Calculated properties

Within optB86b-vdW, a substitutional phosphorus impurity at the oxygen site (site 3 of 6) in Bi2S3O12 (#15) (1 in 24) (remark: doubtful) is found to have a theoretical widest DOS gap near the Fermi level EF of 1.657 eV.